Simulation summary

According to DFT-PBEsol, iron platinum boride (FePt3B2) (space group Fmm2) has a volume of 11.4 Å³ per atom.
At the DFT-HSE06 level, RuNdAsO (space group P4/nmm) shows a volume of 17.5 Å³ per atom.
According to r2SCAN0, hafnon (HfSiO4) (-1% biaxial strain in the (110) plane) has a calculated smallest direct gap of 8.912 eV, an energy relative to the unstrained cell of 2.507 meV/atom and a mean in-plane stress, positive in tension of -3.796 GPa.
According to DFT-PBEsol, ordered Cs1.5Rb0.5S (space group P-4m2) has a static dielectric constant of 7.0.
At the PBEsol0 level, thorium osmium hydride (ThOsH6) (space group R-3m) (at 2 GPa) (remark: without LO-TO splitting) shows a highest zone-center phonon of 2150 cm⁻¹.
At the DFT-r2SCAN level, Na2YScSe3S (space group Pm) shows a mean electronic relative permittivity of 5.647 and a long-wavelength refractive index (mean over directions) of 2.376.
At the DFT-HSE06 level, scandium palladium nitride (Sc3PdN) (space group I4/mcm) (remark: doubtful: it includes the strain energy of another functional's geometry) shows a formation energy of -1.27 eV per atom.
According to r2SCAN+D3(BJ)-ATM, rubidium sodium zinc sulfide (RbNaZnS2) (space group C2/c) has a mean electronic relative permittivity of 3.717 and a long-wavelength refractive index (mean over directions) of 1.928.
At the DFT-r2SCAN level, magnesium zinc oxide (Mg5ZnO6) (space group P-4m2) (at 1.5 GPa) shows a change in volume of -1.362 %.
According to optPBE-vdW, Cu3PSe4 (space group I-42m) has a lowest optical phonon at the zone centre (negative if imaginary) of 48.10 cm⁻¹.
At the DFT-r2SCAN level, chalcopyrite ZnGeSb2 (space group I-42d) (-3% biaxial strain in the (001) plane) shows a calculated smallest direct gap of 0.179 eV.
At the DFT-PBEsol level, YGa2 intermetallic (space group Cmcm) shows a density of states within about 0.2 eV of the Fermi level of 0.458 states/eV per atom.
According to DFT-HSE06, AuCu4Sn (space group F-43m) has a lowest optical phonon at the zone centre (negative if imaginary) of 51.06 cm⁻¹.
At the DFT-PBEsol level, indium gallium aluminum nitride (InGaAl2N4) (space group I-42m) shows a lowest optical phonon at the zone centre (negative if imaginary) of 173.0 cm⁻¹.
According to DFT-PBEsol, ZnC4H4SeS3 (space group P1) has a transverse speed of sound in a polycrystal of 2.010 km/s and an elastic Debye temperature of 260.4 K.
At the optB88-vdW level, tungsten ruthenium nitride (WRu3N4) (space group Pmm2) (remark: doubtful: it includes the strain energy of another functional's geometry) shows a formation energy of 0.19 eV per atom.
According to r2SCANh, strontium hafnium zirconium oxide (Sr2HfZrO6) (space group Pm) has a calculated band gap of 4.97 eV.
At the PET-OMAD-S (machine-learned potential) level, tungsten selenide (WSe3) (space group Pm-3m) (+1.6% biaxial strain in the (001) plane) shows an energy relative to the unstrained cell of 9.233 meV/atom and a mean in-plane stress, positive in tension of 2.978 GPa.
At the r2SCAN+D3(BJ)-ATM level, calcium mercury oxide (CaHgO2) (space group P6_3/mmc) shows an electron effective mass of 0.59 electron masses.
At the CAM-B3LYP level, ZnSiN2 (space group R3m) (at 6 GPa) shows a calculated band gap of 5.56 eV.
At the DFT-r2SCAN level, A-Gd2O3 (+1.12% shear strain between [1-100] and [0001]) shows a calculated band gap of 4.12 eV. In the lab, unstrained Gd2O3 (bixbyite, Ia-3) shows a band gap of 5.3 eV.
At the PET-OMat-S (machine-learned potential) level, Mn2FePt9 intermetallic (space group P-3m1) (remark: without LO-TO splitting) shows a highest zone-center phonon of 199 cm⁻¹.
According to DFT-PBEsol, ZrHfCO (space group R3m) (remark: doubtful) has a resistivity from phonons at 300 K (in the basal plane) of 28.04 μΩ cm, a resistivity from phonons at 300 K (along c) of 71.36 μΩ cm, an electron-phonon coupling constant λ of 0.152 and an electrons' mean free path at 300 K of 14.01 nm.
According to OFR2, ordered Sr2Sb0.5As0.5 (space group Cmcm) has a calculated band gap of 0.00 eV.
According to DFT-HSE06, lanthanum aluminum silicide (LaAlSi) (space group P-6m2) has a calculated band gap of 0.00 eV.
According to PBEsol+D3(BJ), SrZnO2 (space group R-3m) (remark: doubtful: it includes the strain energy of another functional's geometry) has a formation energy of -2.07 eV per atom.
At the DFT-r2SCAN level, Ag2Al5 intermetallic (space group C2/m) shows a volume of 16.5 Å³ per atom.
According to DFT-PBEsol, Hg2Tl2RbCsS4 (space group P2) (+1% biaxial strain in the (001) plane) (remark: without LO-TO splitting) has a highest zone-center phonon of 351 cm⁻¹.
At the DFT-r2SCAN level, YSH (space group P-6m2) (+0.8% biaxial strain in the (11-20) plane) shows a volume of 15.4 Å³ per atom.
According to DFT (LDA), ordered Ge0.5Sn0.5 (space group P-6m2) has a calculated band gap of 0.00 eV.
According to DFT-r2SCAN, scandium indium yttrium nitride (Sc2InY2N5) (space group C2/m) has a calculated smallest direct gap of 1.595 eV.
At the DFT-PBEsol level, CdHgS2 (space group I-42d) shows a shear modulus (Hill average) of 16.71 GPa, a Young's modulus (Hill average) of 45.92 GPa, an elastic constant C11 of 72.89 GPa, an elastic constant C12 of 54.77 GPa and an elastic constant C13 of 55.02 GPa.